Computed values

PtK<sub>4</sub>O<sub>5</sub> [#5]
functional: r2SCAN
density: 4.10 g/cm³
cohesive energy: 3.45 eV/atom

Ti<sub>5</sub>Pb<sub>18</sub>TeO<sub>36</sub> [#8]
functional: r²SCAN+rVV10
density: 8.35 g/cm³
cohesive energy: 4.73 eV/atom

Nb<sub>9</sub>Ir<sub>2</sub>N<sub>8</sub> [#160]
functional: r2SCAN
density: 10.01 g/cm³
energy above competing phases: 119 meV/atom
cohesive energy: 6.91 eV/atom
states at Fermi level: 0.22 per eV per atom

Ta<sub>6</sub>Fe<sub>2</sub>Ba<sub>3</sub>O<sub>21</sub> [#15]
functional: r²SCAN+U
density: 7.47 g/cm³
energy above competing phases: 17 meV/atom

Ni<sub>4</sub>ScThLa<sub>2</sub> [#25]
functional: r2SCAN
density: 7.80 g/cm³
energy above competing phases: 23 meV/atom
cohesive energy: 4.90 eV/atom
states at Fermi level: 0.78 per eV per atom

BiLi<sub>2</sub>Cs [#59]
functional: r²SCAN+rVV10
density: 4.48 g/cm³
energy above competing phases: -22 meV/atom
cohesive energy: 2.26 eV/atom

In<sub>5</sub>LiSe<sub>4</sub>S<sub>4</sub> [#216]
functional: r²SCAN+rVV10
density: 5.14 g/cm³
energy above competing phases: 23 meV/atom
cohesive energy: 3.52 eV/atom

WB<sub>2</sub>S<sub>4</sub> [#156]
functional: r²SCAN+rVV10
density: 5.07 g/cm³
energy above competing phases: 14 meV/atom
cohesive energy: 5.42 eV/atom

InLi<sub>3</sub>Te<sub>3</sub> [#36]
functional: r²SCAN+rVV10
density: 4.32 g/cm³
energy above competing phases: 58 meV/atom
cohesive energy: 3.02 eV/atom

AlRu<sub>4</sub>Ti<sub>2</sub>Si [#123]
functional: r2SCAN
density: 8.50 g/cm³
energy above competing phases: -9 meV/atom
cohesive energy: 6.26 eV/atom
states at Fermi level: 0.57 per eV per atom

Mo<sub>7</sub>Ta<sub>8</sub>CuO<sub>32</sub> [#69]
functional: r²SCAN+U
density: 7.85 g/cm³
energy above competing phases: 46 meV/atom

IrFeTa<sub>6</sub> [#200]
functional: r2SCAN
density: 16.54 g/cm³
energy above competing phases: 24 meV/atom
cohesive energy: 7.71 eV/atom
states at Fermi level: 0.63 per eV per atom